Task: estimate the PBEsol (partly with r2SCAN force constants) + T-matrix and Boltzmann transport result for Be substituting for C (BeC) in β-SiC (neutral charge state, spin magnetic moment 2 μ_B) (remark: the same calculation in r2SCAN missed its lab check; leaves out scattering by the defect's spin or reorientation; may not be converged in the phonon mesh; from a small supercell, whose images affect the defect strongly).
Answer: lattice contribution to the thermal conductivity at 300 K with 1 × 10¹⁷ defects per cm³ 478 W/(m K), lattice thermal conductivity κ_L (300 K, 1e18 defects/cm³) 444 W/(m K), k_L (300 K, defect conc. 1e19 cm⁻³) 317 W/(m K) and lattice thermal conductivity κ_L (300 K, 1e20 defects/cm³) 140 W/(m K)